Simulation summary

compound, symmetry, system, functional, remark, result
Ba3Ga2Ge2, Immm, "(010) surface, 5.0 Å film", HSE, -, workfunction 2.22 eV
PtPdNi4, F-43m, "neutral Pd vacancy, 24-atom cell, from the pure elements", r2SCAN+rVV10, doubtful: it includes the strain energy of another functional's geometry, E_f 1.90 eV
Ti2GaN, P63/mmc, -, OFR2, -, DOS within ~0.4 eV of EF 0.432 states/eV per atom
ordered Hg0.25Zn0.75S(11-20) surface, P3m1, thickness t = 5.8 Å, DFT-LDA, -, ionization energy 6.17 eV
MoMn2Ga, Fm-3m, "(110) surface, 6.2 Å film", r²SCAN, doubtful, average nearest-neighbor distance 2.606 Å; z_max − z_min of the slab's atomic positions 4.537 Å; shortest interatomic distance d_min 2.536 Å
Ca1 In1 Pd1 Pt1(110) surface, F-43m, thickness t = 7.1 Å, r2SCAN+SOC, -, DOS within ~0.2 eV of EF 0.406 states/eV per atom
Ga1 Ni7 P2, I4/mmm, "neutral Ni vacancy (12-fold site), 50-atom supercell, elemental reference states", HSE, doubtful: it includes the strain energy of another functional's geometry, E_f 1.14 eV
CdCN2, I-42d, "(110) surface, 3.4 Å film", r2SCAN+D3(BJ), doubtful: it includes the strain energy of another functional's geometry, surface energy σ 0.40 J/m2
Rh2 Ti1, -, "(010) thin film, t ≈ 8 Å, outermost Rh atoms replaced with Ni", GGA-PBEsol, -, workfunction 4.24 eV
Ca1 Cu1 Ge3 Pd2 Sr1, P1, -, GGA-PBEsol, -, E_f -0.62 eV atom⁻¹
Cd6 Te7 Zn1, R3m, "neutral O interstitial, calculated in a cell of 42 atoms", HSE, -, maximum host-atom displacement 0.409 Å
Ba2CdP2, Cmc21, -, PET-MAD-S 1.6 (machine-learned potential), -, volume 30.7 Å^3/atom
Nb1 Pd2, Fmmm, -, HSE, -, computed energy band gap 0.00 eV
Al2 Cd1 Ir1, Cmcm, -, GGA-PBEsol, -, volume 17.0 Å^3/atom
Au4 Ti3, I4/mmm, "neutral Au vacancy (10-fold site), calculated in a cell of 35 atoms", r²SCAN, -, DOS within ~0.4 eV of EF 0.569 states/eV per atom; spin polarization near the Fermi level 13.81 %; net spin magnetisation per cell 3.231 μB; largest on-site spin moment 0.596 μB
As2 Mo3 P6 W1, Cm, "neutral W-on-As antisite (next to 3 Mo and 1 P), calculated in a cell of 36 atoms", r2SCAN+SOC, -, DOS within ~0.4 eV of EF 0.242 states/eV per atom